We ran LAK on InGaAlP3 (P63mc) (remark: doubtful: it includes the strain energy of another functional's geometry) and found that its formation energy from the elements is -0.55 eV/atom.

When ordered In0.5Ga0.5P (#156) is calculated with MACE-MPA-0 (machine-learned potential), the V/N is 23.8 Å^3/atom.

When MnFe2Ga (#139) (+0.75% biaxial strain in the (001) plane) is calculated with MACE-MPA-0 (machine-learned potential), the V/N is 12.0 Å^3/atom.

We ran PBEsol on Li2NiAlO4 (#12) (-1.5% biaxial strain in the (001) plane) and found that its largest Ni–ligand distance in the first coordination shell is 1.950 angstrom and its strain along the (001) plane normal is 0.987 %.

We ran SevenNet-l3i5 (machine-learned potential) on ordered Hf0.2Ti0.8N (#12) and found that its formation energy from the elements is -1.77 eV/atom.

We ran AM05 on CoRuSi4 (#123) (remark: doubtful: it includes the strain energy of another functional's geometry) and found that its formation energy from the elements is -0.47 eV/atom.

When Hf2ZrNbO8 (#111) is calculated with PBE (remark: doubtful), the average DOS within approximately ±0.4 eV of the Fermi level is 0.337 states/eV per atom.

We ran LDA+U on AuCrO2 (C2/m) and found that its maximum site-projected spin moment is 2.736 Bohr magnetons.

When CaC2-type lutetium dicarbide (#139) is calculated with MACE-MPA-0 (machine-learned potential), the min. optical phonon freq. at Γ (imag. as negative) is 296.0 cm⁻¹.

When RbOs2O6 (Fd-3m) is measured, the band gap is 0 eV (a metal, no gap). We ran HSE06 on RbOs2O6 (Fd-3m) and found that its computed band-gap energy is 0.00 eV.

When a 2D sheet of TiSSe is calculated with r2SCAN, the electron affinity (EA) is 5.73 eV.

We ran r2SCAN on Ag2CuSn (#11) (-0.75% biaxial strain in the (010) plane) and found that its largest Sn–ligand distance in the first coordination shell is 3.280 angstrom and its strain along the (010) plane normal is 0.837 %.